Relaxed structures from a DFT study of an As vacancy near the interface of pseudomorphic In0.5Ga0.5As on InP(001)

They can include metastable forms and reference structures, such as a clean host or a free molecule. Learned potentials proposed many of the starting structures, and made any amorphous part.

A periodic cell (As55Ga24In72P40, charge -4, net moment 1 μB), relaxed in r2SCAN:
191
Lattice="11.8138 0 0 0 11.8138 0 0 0 35.5036" pbc="T T T"
As 4.354 1.562 0.784
As 10.262 1.556 0.772
As 1.514 4.328 0.776
As 7.423 4.329 0.777
As 4.359 7.47 0.773
As 10.264 7.467 0.782
As 1.518 10.237 0.778
As 7.416 10.238 0.78
In 5.887 5.9 2.233
In 11.789 5.887 2.236
In 5.875 11.798 2.242
In 11.788 11.799 2.237
Ga 2.922 2.94 2.269
Ga 8.834 2.931 2.265
Ga 2.938 8.851 2.268
Ga 8.838 8.854 2.264
As 7.486 1.436 3.704
As 1.569 1.452 3.707
As 4.277 4.434 3.694
As 10.191 4.413 3.698
As 1.583 7.355 3.694
As 7.486 7.367 3.698
As 4.27 10.344 3.72
As 10.182 10.341 3.704
In 5.865 2.926 5.166
In 11.765 2.91 5.203
Ga 2.93 5.894 5.192
Ga 8.833 5.884 5.17
In 11.789 8.842 5.168
In 5.904 8.873 5.19
Ga 2.899 11.8 5.216
Ga 8.833 11.793 5.222
As 4.281 1.451 6.639
As 1.56 4.411 6.628
As 7.466 4.414 6.592
As 10.213 7.333 6.604
As 4.293 7.382 6.618
As 10.178 1.45 6.675
As 1.504 10.348 6.656
As 7.486 10.322 6.672
Ga 2.897 2.917 8.11
Ga 8.726 2.908 8.132
In 5.879 5.878 8.088
In 11.788 5.877 8.137
Ga 8.934 8.838 8.124
Ga 2.922 8.875 8.073
In 5.958 0.09 8.176
In 11.649 11.7 8.243
As 4.274 4.41 9.54
As 7.498 7.338 9.502
As 1.593 7.387 9.542
As 4.294 10.337 9.502
As 1.515 1.451 9.567
As 10.191 4.372 9.553
As 7.626 1.39 9.673
As 9.98 10.342 9.726
In 5.96 2.929 10.922
In 11.762 8.893 10.938
Ga 2.941 5.902 11.011
Ga 8.86 5.888 11.004
In 5.97 8.921 10.957
Ga 2.942 11.808 10.998
In 11.685 2.842 11.122
As 10.007 1.307 12.405
As 4.316 1.515 12.435
As 1.569 4.402 12.44
As 4.337 7.397 12.416
As 7.502 4.427 12.478
As 10.306 7.312 12.46
As 1.553 10.36 12.463
Ga 7.456 10.209 12.601
In 6.038 0.123 13.838
In 11.765 0.104 13.896
Ga 8.963 2.941 13.877
Ga 2.967 2.972 13.874
In 5.94 5.949 13.921
Ga 2.988 8.902 13.861
Ga 8.985 8.86 13.863
In 0.062 5.89 13.96
As 4.382 10.382 15.314
As 1.632 1.514 15.38
As 7.548 1.588 15.435
As 4.335 4.428 15.376
As 10.242 4.429 15.415
As 1.65 7.442 15.386
As 7.572 7.432 15.381
As 10.295 10.318 15.418
Ga 3.009 0.012 16.772
Ga 8.889 0.011 16.783
Ga 2.992 5.93 16.799
Ga 8.887 5.931 16.822
In 5.94 8.899 16.818
In 0.036 2.964 16.869
In 5.938 3.004 16.896
In 0.069 8.896 16.899
As 4.393 1.402 18.306
As 10.303 1.387 18.308
As 1.574 4.551 18.308
As 7.483 4.567 18.343
As 4.412 7.319 18.29
As 10.313 7.313 18.316
As 1.615 10.467 18.325
As 7.473 10.453 18.301
In 0.037 0.017 19.898
In 5.936 0.019 19.896
In 2.98 2.97 19.854
In 8.893 2.963 19.854
In 0.028 5.923 19.907
In 5.934 5.947 19.913
In 3.002 8.875 19.858
In 8.887 8.884 19.85
P 1.496 1.519 21.378
P 7.404 1.516 21.372
P 4.463 4.43 21.369
P 10.371 4.42 21.377
P 1.503 7.426 21.37
P 7.406 7.437 21.384
P 4.473 10.333 21.381
P 10.375 10.334 21.37
In 2.977 0.013 22.824
In 8.884 0.013 22.819
In 2.975 5.92 22.823
In 8.883 5.92 22.823
In 0.022 2.967 22.872
In 5.929 2.969 22.86
In 0.024 8.873 22.86
In 5.934 8.882 22.88
P 4.446 1.484 24.328
P 10.349 1.481 24.335
P 1.504 4.455 24.332
P 7.408 4.452 24.332
P 4.443 7.389 24.334
P 10.354 7.389 24.327
P 1.501 10.359 24.332
P 7.416 10.366 24.337
In 0.015 0.009 25.811
In 5.92 0.011 25.808
In 2.967 2.961 25.805
In 8.874 2.963 25.81
In 0.013 5.915 25.807
In 5.921 5.916 25.811
In 2.967 8.87 25.81
In 8.877 8.867 25.806
P 1.487 1.487 27.29
P 7.392 1.487 27.292
P 4.442 4.437 27.29
P 10.35 4.44 27.291
P 1.485 7.392 27.29
P 7.395 7.394 27.29
P 4.444 10.348 27.29
P 10.35 10.344 27.291
In 2.955 0.001 28.772
In 8.866 0.004 28.773
In 0.003 2.954 28.771
In 5.912 2.959 28.774
In 2.959 5.911 28.773
In 8.863 5.908 28.772
In 0.006 8.864 28.775
In 5.91 8.862 28.77
P 4.425 1.488 30.25
P 1.483 4.426 30.25
P 10.333 7.393 30.25
P 10.333 1.487 30.252
P 7.391 4.427 30.252
P 4.427 7.395 30.251
P 1.484 10.333 30.253
P 7.39 10.333 30.25
In 5.902 -0.001 31.718
In 5.9 5.903 31.717
In 11.81 5.905 31.719
In 11.806 11.809 31.718
In 8.852 2.949 31.758
In 2.949 2.952 31.759
In 2.947 8.856 31.758
In 8.857 8.858 31.759
P 1.463 1.451 33.211
P 7.367 1.452 33.216
P 4.428 4.452 33.216
P 10.334 4.451 33.212
P 1.463 7.358 33.215
P 7.371 7.357 33.211
P 4.428 10.359 33.211
P 10.335 10.356 33.218
In 5.889 2.944 34.684
In 11.798 2.944 34.678
In 2.937 5.897 34.734
In 8.849 5.9 34.734
In 11.8 8.849 34.684
In 5.895 8.854 34.676
In 2.941 11.808 34.733
In 8.839 11.802 34.732

A periodic cell (As55Ga24In72P40, charge -3), relaxed in r2SCAN:
191
Lattice="11.8138 0 0 0 11.8138 0 0 0 35.5036" pbc="T T T"
As 4.358 1.562 0.77
As 10.266 1.556 0.764
As 1.515 4.334 0.762
As 7.424 4.332 0.769
As 4.362 7.471 0.765
As 10.269 7.467 0.768
As 1.519 10.24 0.77
As 7.418 10.243 0.765
In 5.889 5.901 2.232
In 11.793 5.89 2.233
In 5.879 11.801 2.239
In 11.791 11.801 2.235
Ga 2.926 2.944 2.256
Ga 8.836 2.932 2.257
Ga 2.94 8.852 2.26
Ga 8.842 8.858 2.251
As 7.489 1.442 3.696
As 1.573 1.458 3.693
As 4.28 4.434 3.684
As 10.194 4.413 3.686
As 1.585 7.36 3.686
As 7.49 7.374 3.684
As 4.273 10.344 3.708
As 10.184 10.34 3.693
In 5.867 2.928 5.164
In 11.769 2.913 5.197
Ga 2.931 5.894 5.185
Ga 8.838 5.888 5.159
In 11.791 8.845 5.165
In 5.907 8.876 5.185
Ga 2.904 11.804 5.207
Ga 8.834 11.794 5.214
As 4.284 1.452 6.632
As 1.562 4.415 6.621
As 7.468 4.422 6.58
As 10.217 7.333 6.596
As 4.295 7.382 6.608
As 1.509 10.354 6.645
As 10.181 1.452 6.663
As 7.489 10.326 6.664
Ga 2.899 2.919 8.106
Ga 8.729 2.914 8.122
In 5.881 5.881 8.085
In 11.791 5.88 8.134
Ga 8.937 8.839 8.117
Ga 2.925 8.877 8.067
In 5.96 0.092 8.173
In 11.652 11.703 8.237
As 4.276 4.412 9.536
As 10.192 4.374 9.548
As 7.5 7.342 9.498
As 1.596 7.39 9.538
As 4.296 10.338 9.498
As 1.517 1.453 9.562
As 7.63 1.397 9.663
As 9.984 10.344 9.717
In 5.962 2.93 10.92
In 11.763 8.895 10.937
Ga 2.941 5.902 11.009
Ga 8.86 5.89 11.002
In 5.965 8.916 10.955
Ga 2.943 11.808 10.996
In 11.686 2.844 11.119
As 10.008 1.31 12.404
As 4.317 1.516 12.435
As 1.568 4.402 12.441
As 4.334 7.395 12.419
As 7.503 4.428 12.478
As 10.306 7.313 12.46
As 1.554 10.36 12.463
Ga 7.437 10.192 12.62
In 6.029 0.123 13.846
In 11.763 0.102 13.895
Ga 8.963 2.942 13.877
Ga 2.966 2.971 13.875
In 5.938 5.946 13.923
Ga 2.985 8.9 13.863
Ga 8.983 8.851 13.872
In 0.06 5.889 13.96
As 4.376 10.38 15.324
As 1.63 1.51 15.384
As 7.548 1.586 15.437
As 4.333 4.426 15.38
As 10.24 4.429 15.42
As 1.648 7.439 15.39
As 7.57 7.425 15.392
As 10.292 10.318 15.421
Ga 3.004 0.01 16.781
Ga 8.887 0.01 16.787
Ga 2.99 5.929 16.803
Ga 8.885 5.926 16.832
In 5.937 8.896 16.823
In 0.034 2.961 16.871
In 5.937 3.002 16.896
In 0.066 8.895 16.899
As 4.392 1.401 18.313
As 10.3 1.386 18.316
As 1.572 4.548 18.315
As 4.409 7.317 18.301
As 10.311 7.313 18.323
As 1.609 10.463 18.337
As 7.472 10.45 18.308
As 7.479 4.56 18.355
In 0.032 0.015 19.905
In 5.933 0.016 19.899
In 2.977 2.968 19.857
In 8.891 2.959 19.863
In 0.025 5.92 19.909
In 5.931 5.943 19.919
In 2.999 8.872 19.867
In 8.884 8.882 19.854
P 1.495 1.516 21.388
P 7.4 1.51 21.387
P 4.458 4.428 21.382
P 10.369 4.42 21.388
P 1.499 7.42 21.383
P 7.405 7.434 21.394
P 4.471 10.333 21.392
P 10.369 10.332 21.384
In 2.975 0.012 22.829
In 8.882 0.011 22.831
In 2.972 5.918 22.832
In 8.881 5.919 22.829
In 0.021 2.965 22.875
In 5.926 2.967 22.867
In 0.021 8.871 22.867
In 5.932 8.879 22.883
P 4.442 1.483 24.341
P 10.348 1.481 24.344
P 1.5 4.45 24.345
P 7.407 4.45 24.341
P 4.442 7.388 24.343
P 10.351 7.388 24.341
P 1.5 10.357 24.341
P 7.412 10.361 24.351
In 0.013 0.006 25.813
In 5.919 0.011 25.815
In 2.966 2.961 25.813
In 8.872 2.961 25.812
In 0.012 5.915 25.814
In 5.919 5.914 25.813
In 2.965 8.868 25.812
In 8.876 8.867 25.815
P 1.485 1.484 27.296
P 7.392 1.486 27.299
P 4.442 4.438 27.297
P 10.348 4.438 27.297
P 1.485 7.392 27.297
P 7.393 7.391 27.296
P 4.441 10.346 27.296
P 10.35 10.345 27.298
In 2.957 0.003 28.775
In 8.865 0.003 28.776
In 0.004 2.956 28.774
In 5.911 2.957 28.775
In 2.958 5.91 28.775
In 8.864 5.91 28.775
In 0.005 8.863 28.775
In 5.912 8.864 28.773
P 4.426 1.488 30.25
P 1.484 4.425 30.25
P 7.391 4.426 30.25
P 4.427 7.395 30.249
P 10.334 7.394 30.25
P 10.333 1.488 30.251
P 1.484 10.333 30.25
P 7.391 10.332 30.25
In 5.903 5.905 31.716
In 11.81 5.905 31.716
In 5.902 11.812 31.715
In 11.809 11.811 31.717
In 2.949 2.952 31.757
In 8.855 2.952 31.756
In 2.95 8.859 31.756
In 8.857 8.858 31.756
P 1.464 1.452 33.206
P 7.369 1.454 33.205
P 4.43 4.452 33.206
P 10.336 4.452 33.205
P 1.465 7.36 33.205
P 7.373 7.358 33.205
P 4.429 10.359 33.205
P 10.336 10.357 33.207
In 5.893 2.947 34.679
In 11.799 2.945 34.675
In 2.942 5.902 34.728
In 8.849 5.899 34.73
In 5.896 8.854 34.673
In 11.804 8.853 34.679
In 2.941 11.807 34.73
In 8.845 11.807 34.726

A periodic cell (As55Ga24In72P40, charge -1), relaxed in r2SCAN:
191
Lattice="11.8138 0 0 0 11.8138 0 0 0 35.5036" pbc="T T T"
As 4.383 1.602 0.776
As 10.281 1.597 0.775
As 1.538 4.372 0.78
As 7.443 4.367 0.776
As 4.378 7.506 0.769
As 10.292 7.509 0.777
As 1.538 10.272 0.776
As 7.454 10.29 0.783
In 0.009 0.035 2.223
In 5.931 0.058 2.237
In 0.018 5.953 2.235
In 5.92 5.952 2.221
Ga 2.97 2.995 2.259
Ga 8.869 2.989 2.26
Ga 2.97 8.897 2.257
Ga 8.885 8.91 2.26
As 1.615 1.498 3.689
As 7.517 1.527 3.732
As 4.318 4.499 3.703
As 10.219 4.489 3.695
As 1.623 7.416 3.715
As 7.521 7.427 3.684
As 4.334 10.39 3.689
As 10.241 10.393 3.721
In 0.018 2.998 5.148
Ga 2.984 0.044 5.165
Ga 8.874 0.043 5.199
In 5.933 3.057 5.203
Ga 2.982 5.962 5.204
Ga 8.873 5.972 5.164
In 0.049 8.919 5.204
In 5.941 8.918 5.173
As 4.318 1.544 6.606
As 10.242 1.539 6.624
As 1.601 4.48 6.628
As 10.247 7.414 6.625
As 7.492 4.593 6.67
As 4.361 7.44 6.657
As 1.685 10.38 6.66
As 7.522 10.38 6.656
Ga 8.858 3.054 8.049
In 0.051 0.054 8.072
In 5.895 0.077 8.089
Ga 2.97 3.016 8.095
In 0.026 5.956 8.123
Ga 8.906 8.874 8.114
Ga 3.063 8.916 8.178
In 5.945 6.08 8.256
As 7.535 1.568 9.467
As 10.284 10.371 9.489
As 1.612 1.534 9.554
As 4.326 4.48 9.574
As 10.221 4.477 9.561
As 1.643 7.417 9.574
As 4.471 10.367 9.672
As 7.498 7.635 9.762
Ga 8.582 11.584 10.89
Ga 2.998 0.039 10.979
In 5.917 2.945 10.986
In 11.74 2.907 11.039
Ga 8.82 5.94 11.005
In 0.038 8.93 10.992
Ga 3.024 5.981 11.079
In 6.515 9.688 11.411
As 4.489 7.573 12.309
As 10.085 1.323 12.356
As 1.596 4.41 12.439
As 4.378 1.421 12.493
As 7.491 4.434 12.472
As 10.256 7.377 12.454
As 1.638 10.363 12.472
In 5.911 11.399 13.736
Ga 8.828 2.842 13.845
In 5.812 5.928 13.839
In 11.777 -0.001 13.861
Ga 2.954 2.912 13.893
Ga 3.001 8.78 13.855
In 0.003 5.827 13.966
Ga 9.037 8.542 14.191
As 7.426 1.299 15.227
As 1.568 1.462 15.369
As 10.166 4.317 15.362
As 4.301 4.378 15.362
As 1.599 7.364 15.368
As 4.24 10.249 15.425
As 10.211 10.294 15.384
As 7.424 7.283 15.461
In 5.885 2.816 16.762
Ga 8.832 5.78 16.849
Ga 2.937 5.856 16.807
Ga 2.904 11.769 16.816
Ga 8.796 11.777 16.794
In 11.791 2.908 16.87
In 0 8.79 16.881
In 5.858 8.836 16.912
As 4.334 1.335 18.291
As 10.237 1.327 18.287
As 7.389 4.393 18.281
As 1.518 4.485 18.304
As 4.337 7.227 18.322
As 10.242 7.221 18.296
As 1.501 10.39 18.322
As 7.43 10.392 18.32
In 2.935 2.913 19.857
In 8.837 2.891 19.866
In 5.886 5.827 19.892
In 11.796 5.864 19.911
In 2.928 8.815 19.869
In 8.842 8.806 19.863
In 5.877 11.78 19.905
In 11.768 11.769 19.913
P 1.441 1.46 21.362
P 7.349 1.453 21.381
P 4.41 4.362 21.378
P 10.317 4.365 21.366
P 7.349 7.346 21.356
P 1.444 7.367 21.379
P 4.412 10.279 21.37
P 10.31 10.27 21.381
In 2.935 5.874 22.834
In 8.842 5.871 22.828
In 2.93 11.784 22.827
In 8.834 11.775 22.841
In 5.888 2.919 22.877
In 11.796 2.921 22.868
In 5.889 8.819 22.858
In 11.794 8.829 22.877
P 4.401 1.439 24.334
P 10.31 1.441 24.331
P 1.46 4.41 24.333
P 7.37 4.411 24.334
P 4.405 7.349 24.331
P 10.308 7.346 24.333
P 1.462 10.32 24.334
P 7.362 10.307 24.334
In 2.939 2.935 25.813
In 8.848 2.934 25.813
In 5.894 5.889 25.813
In 11.8 5.888 25.813
In 2.941 8.842 25.811
In 8.846 8.838 25.814
In 5.89 11.791 25.812
In 11.799 11.797 25.813
P 1.459 1.463 27.292
P 7.366 1.461 27.29
P 4.416 4.417 27.291
P 10.323 4.416 27.292
P 1.461 7.37 27.291
P 7.366 7.369 27.294
P 4.415 10.322 27.294
P 10.323 10.323 27.291
In 5.899 2.949 28.773
In 11.806 2.949 28.774
In 2.946 5.903 28.775
In 8.852 5.902 28.775
In 5.899 8.856 28.775
In 11.807 8.857 28.774
In 2.945 11.809 28.775
In 8.852 11.809 28.774
P 4.415 1.486 30.249
P 10.322 7.392 30.25
P 10.322 1.486 30.25
P 1.473 4.423 30.25
P 7.379 4.424 30.251
P 4.416 7.393 30.252
P 1.474 10.33 30.252
P 7.38 10.33 30.251
In 0 0.012 31.715
In 5.905 0.011 31.714
In 5.907 5.92 31.718
In 11.812 5.917 31.715
In 2.951 2.963 31.756
In 8.86 2.965 31.755
In 2.955 8.872 31.758
In 8.86 8.87 31.756
P 1.468 1.47 33.215
P 7.375 1.471 33.207
P 4.434 4.468 33.209
P 10.341 4.469 33.213
P 1.469 7.375 33.209
P 7.377 7.379 33.217
P 4.437 10.377 33.214
P 10.343 10.375 33.209
In 2.961 0.026 34.73
In 8.867 0.027 34.719
In 0.006 2.98 34.681
In 5.914 2.979 34.673
In 2.959 5.931 34.724
In 8.869 5.933 34.732
In 0.009 8.885 34.672
In 5.919 8.894 34.684

A periodic cell (As55Ga24In72P40, net moment 1 μB), relaxed in r2SCAN:
191
Lattice="11.8138 0 0 0 11.8138 0 0 0 35.5036" pbc="T T T"
As 4.366 1.597 0.777
As 10.27 1.597 0.781
As 1.523 4.365 0.782
As 7.432 4.362 0.776
As 4.363 7.503 0.781
As 10.274 7.503 0.778
As 1.524 10.267 0.776
As 7.428 10.279 0.784
In 5.902 0.044 2.23
In 11.809 0.03 2.214
In 5.903 5.937 2.215
In 11.81 5.942 2.224
Ga 8.854 8.896 2.248
Ga 2.952 2.987 2.252
Ga 8.854 2.99 2.256
Ga 2.942 8.891 2.256
As 1.597 1.494 3.695
As 7.493 1.52 3.72
As 4.298 4.487 3.704
As 10.199 4.491 3.708
As 1.591 7.407 3.716
As 7.501 7.407 3.695
As 4.295 10.39 3.702
As 10.202 10.393 3.701
In 0.003 2.998 5.143
Ga 2.948 0.044 5.178
Ga 8.85 0.045 5.173
In 5.906 3.03 5.188
Ga 2.956 5.95 5.189
Ga 8.854 5.966 5.184
In 5.895 8.893 5.152
In 11.796 8.904 5.168
As 4.315 1.522 6.631
As 10.213 1.532 6.62
As 1.583 4.474 6.63
As 1.593 10.371 6.637
As 7.487 10.376 6.623
As 7.462 4.561 6.673
As 4.317 7.428 6.651
As 10.203 7.436 6.661
Ga 8.865 3.06 8.04
In 0.011 0.059 8.081
Ga 2.956 3.006 8.084
In 0.002 5.955 8.112
Ga 2.966 8.902 8.117
Ga 8.798 8.893 8.114
In 5.866 11.808 8.097
In 5.917 6.066 8.232
As 1.589 1.537 9.547
As 7.458 1.584 9.478
As 4.321 4.463 9.564
As 10.196 4.49 9.562
As 1.598 7.426 9.573
As 4.333 10.334 9.607
As 10.238 10.332 9.558
As 7.448 7.609 9.759
Ga 9.149 0.355 10.681
Ga 2.962 0.043 10.981
In 0.021 3.034 11.015
Ga 2.987 5.954 11.027
Ga 8.846 5.979 11.033
In 5.879 2.985 11.074
In 0.015 8.865 11.097
In 6.013 9.26 11.428
As 4.376 1.387 12.493
As 10.271 1.481 12.493
As 1.635 4.452 12.494
As 7.501 4.463 12.486
As 4.378 7.413 12.476
As 10.209 7.388 12.523
As 1.64 10.352 12.485
In 6.041 11.355 13.585
Ga 2.987 2.895 13.911
Ga 8.805 2.91 13.911
Ga 2.968 8.804 13.943
Ga 8.736 8.879 13.926
In 5.895 5.904 13.995
In 11.797 5.869 13.986
In 0.016 11.741 13.984
As 7.452 1.271 15.198
As 1.609 1.469 15.392
As 4.316 4.346 15.398
As 10.199 4.327 15.396
As 1.598 7.359 15.414
As 10.212 10.246 15.401
As 4.362 10.262 15.36
As 7.521 7.345 15.457
In 5.925 2.788 16.78
Ga 2.958 5.848 16.837
Ga 2.991 11.766 16.793
Ga 8.855 11.766 16.782
In 0.001 2.899 16.904
Ga 8.852 5.811 16.858
In 0.002 8.806 16.914
In 5.901 8.803 16.912
As 4.375 1.322 18.304
As 10.256 1.321 18.299
As 7.425 4.387 18.274
As 1.538 4.482 18.322
As 4.361 7.227 18.328
As 10.264 7.223 18.32
As 1.57 10.392 18.298
As 7.456 10.396 18.306
In 2.962 2.904 19.865
In 8.861 2.89 19.88
In 5.915 5.816 19.89
In 0 5.865 19.932
In 2.958 8.815 19.881
In 8.857 8.815 19.869
In 0.005 11.761 19.898
In 5.917 11.763 19.919
P 7.375 1.45 21.388
P 1.467 1.454 21.363
P 4.436 4.358 21.377
P 10.338 4.361 21.376
P 7.37 7.342 21.353
P 1.47 7.367 21.384
P 4.44 10.273 21.379
P 10.348 10.271 21.368
In 2.958 5.868 22.837
In 8.859 5.869 22.834
In 2.953 11.777 22.834
In 8.867 11.769 22.838
In 0.004 2.913 22.873
In 5.909 2.913 22.883
In 0 8.826 22.88
In 5.912 8.808 22.866
P 4.419 1.436 24.337
P 10.33 1.437 24.335
P 1.48 4.405 24.333
P 7.386 4.408 24.337
P 4.423 7.343 24.336
P 10.326 7.344 24.334
P 1.48 10.316 24.336
P 7.387 10.303 24.33
In 2.953 2.929 25.816
In 8.862 2.928 25.814
In 0 5.881 25.813
In 5.908 5.882 25.818
In 2.955 8.836 25.813
In 8.861 8.833 25.817
In 0.002 11.79 25.817
In 5.909 11.783 25.81
P 1.471 1.459 27.296
P 7.377 1.456 27.29
P 4.427 4.412 27.295
P 10.335 4.413 27.294
P 1.471 7.365 27.292
P 7.378 7.365 27.297
P 4.428 10.319 27.294
P 10.334 10.319 27.294
In -0.001 2.943 28.774
In 5.907 2.941 28.772
In 2.953 5.896 28.774
In 8.861 5.895 28.775
In 0 8.849 28.773
In 5.906 8.849 28.774
In 2.954 11.802 28.774
In 8.86 11.803 28.774
P 4.419 1.481 30.254
P 10.325 1.481 30.253
P 1.477 4.419 30.253
P 7.383 4.418 30.254
P 4.419 7.388 30.254
P 10.326 7.388 30.254
P 1.477 10.325 30.253
P 7.384 10.325 30.253
In 5.905 0.002 31.713
In 11.812 0.003 31.713
In 5.906 5.911 31.714
In 11.812 5.909 31.713
In 2.952 2.956 31.753
In 8.859 2.957 31.753
In 2.952 8.863 31.753
In 8.858 8.864 31.754
P 1.463 1.464 33.216
P 7.371 1.464 33.213
P 4.429 4.464 33.215
P 10.337 4.464 33.215
P 1.464 7.37 33.214
P 7.369 7.373 33.218
P 4.43 10.371 33.215
P 10.336 10.371 33.215
In 2.951 0.017 34.723
In 8.858 0.019 34.723
In 5.905 2.97 34.668
In 11.811 2.971 34.673
In 2.951 5.924 34.723
In 8.859 5.925 34.722
In 5.903 8.881 34.676
In 11.811 8.876 34.668

A periodic cell (As55Ga24In72P40, charge +3), relaxed in r2SCAN:
191
Lattice="11.8138 0 0 0 11.8138 0 0 0 35.5036" pbc="T T T"
As 4.373 1.587 0.749
As 7.441 4.348 0.746
As 10.281 7.493 0.749
As 1.534 10.253 0.747
As 7.438 10.261 0.747
As 10.28 1.588 0.751
As 1.533 4.348 0.75
As 4.372 7.493 0.751
In 0.008 0.018 2.158
In 5.909 0.02 2.164
Ga 2.956 2.97 2.205
Ga 8.864 2.977 2.204
In 0.004 5.924 2.163
In 5.907 5.919 2.159
Ga 2.95 8.874 2.206
Ga 8.861 8.883 2.196
As 7.509 7.386 3.647
As 1.606 1.474 3.659
As 7.508 1.485 3.661
As 4.303 4.471 3.662
As 10.214 4.473 3.664
As 1.605 7.377 3.667
As 4.301 10.378 3.658
As 10.215 10.379 3.652
Ga 2.958 0.024 5.117
Ga 8.875 0.035 5.102
In 0.012 2.979 5.08
In 5.903 2.979 5.086
Ga 2.953 5.919 5.128
Ga 8.866 5.949 5.104
In 5.894 8.866 5.068
In 11.807 8.876 5.076
As 7.497 10.352 6.544
As 4.317 1.506 6.589
As 10.231 1.511 6.58
As 1.59 4.442 6.596
As 7.491 4.484 6.566
As 4.318 7.408 6.594
As 10.229 7.41 6.595
As 1.584 10.348 6.574
In 0.021 0.035 8.021
In 5.928 0.01 7.989
Ga 2.956 2.973 8.035
Ga 8.886 3.038 7.974
In 0.007 5.928 8.045
Ga 2.925 8.864 8.014
Ga 8.85 8.906 7.98
In 5.905 5.931 8.052
As 7.477 1.574 9.441
As 1.601 1.497 9.525
As 4.311 4.444 9.527
As 10.224 4.45 9.525
As 1.592 7.403 9.534
As 7.561 7.425 9.546
As 10.229 10.324 9.518
As 4.289 10.399 9.486
Ga 9.171 0.364 10.633
In 5.611 8.594 10.742
Ga 2.921 0.007 10.987
In 0.011 2.976 10.981
In 5.916 3 10.997
Ga 2.924 5.889 10.979
Ga 8.858 5.879 11.005
In 0.032 8.886 11.019
As 4.299 1.496 12.426
As 10.241 1.468 12.496
As 1.582 4.436 12.476
As 7.497 4.447 12.478
As 4.283 7.32 12.537
As 10.253 7.353 12.456
As 1.608 10.354 12.479
Ga 2.931 2.961 13.937
Ga 8.859 2.979 13.909
Ga 2.914 8.846 13.93
In 0.019 5.871 14.01
In 5.908 5.852 14.002
In 0.031 11.791 13.978
In 5.609 0.25 14.265
Ga 9.167 8.486 14.286
As 1.599 1.495 15.422
As 7.561 1.481 15.408
As 4.301 4.369 15.432
As 10.219 4.366 15.428
As 1.601 7.397 15.432
As 10.225 10.312 15.434
As 7.468 7.329 15.509
As 4.278 10.222 15.466
Ga 8.879 5.823 16.929
Ga 2.955 5.884 16.878
Ga 2.926 11.803 16.895
Ga 8.848 11.775 16.924
In 0.008 2.932 16.958
In 5.904 2.928 16.957
In 0.018 8.824 16.981
In 5.918 8.847 17.024
As 4.36 1.35 18.351
As 10.274 1.354 18.35
As 1.543 4.517 18.351
As 7.445 4.478 18.378
As 4.357 7.251 18.362
As 10.268 7.254 18.36
As 1.538 10.42 18.369
As 7.452 10.424 18.394
In 2.951 2.94 19.93
In 2.954 8.836 19.943
In 8.867 2.914 19.953
In 0.007 5.885 19.987
In 5.902 5.881 19.991
In 8.87 8.829 19.953
In 5.893 11.807 20.002
In 11.808 11.799 19.993
P 1.47 1.487 21.408
P 7.373 1.48 21.425
P 4.433 4.385 21.415
P 10.345 4.389 21.411
P 1.467 7.39 21.416
P 7.373 7.383 21.413
P 4.431 10.296 21.416
P 10.345 10.295 21.418
In 0.003 2.94 22.929
In 5.906 2.942 22.936
In 2.954 5.892 22.89
In 8.862 5.889 22.89
In 0.003 8.845 22.935
In 5.907 8.843 22.929
In 2.95 11.802 22.89
In 8.86 11.795 22.896
P 4.421 1.457 24.363
P 10.331 1.458 24.361
P 1.481 4.427 24.363
P 7.388 4.427 24.365
P 4.422 7.364 24.362
P 10.329 7.363 24.362
P 1.481 10.335 24.364
P 7.386 10.329 24.364
In 2.954 2.945 25.849
In 8.862 2.945 25.849
In 0.001 5.898 25.849
In 5.908 5.899 25.85
In 8.861 8.85 25.849
In 2.955 8.852 25.849
In 0 11.806 25.85
In 5.907 11.804 25.849
P 1.474 1.472 27.309
P 7.381 1.471 27.307
P 4.43 4.425 27.308
P 10.337 4.425 27.308
P 1.474 7.378 27.308
P 7.381 7.378 27.31
P 4.43 10.332 27.309
P 10.337 10.332 27.308
In 0.001 2.952 28.786
In 5.908 2.951 28.785
In 2.954 5.905 28.786
In 8.861 5.905 28.787
In 0.001 8.858 28.785
In 5.908 8.858 28.786
In 2.954 11.812 28.787
In 8.861 11.812 28.786
P 4.423 1.486 30.253
P 10.33 1.486 30.253
P 1.482 4.423 30.253
P 7.388 4.423 30.254
P 4.423 7.393 30.254
P 10.33 7.393 30.254
P 1.481 10.33 30.254
P 7.389 10.33 30.253
In 0.001 0.005 31.702
In 5.908 0.004 31.701
In 2.955 2.958 31.744
In 8.862 2.959 31.743
In 0.002 5.911 31.701
In 5.908 5.911 31.702
In 2.954 8.864 31.743
In 8.861 8.865 31.744
P 1.47 1.46 33.202
P 7.377 1.46 33.199
P 4.436 4.462 33.201
P 10.343 4.462 33.2
P 1.47 7.366 33.2
P 7.376 7.368 33.202
P 4.436 10.369 33.2
P 10.342 10.369 33.201
In 0.002 2.965 34.637
In 5.909 2.963 34.636
In 0.001 8.87 34.635
In 5.906 8.871 34.638
In 2.956 0.01 34.691
In 8.863 0.014 34.691
In 2.955 5.917 34.691
In 8.863 5.919 34.691
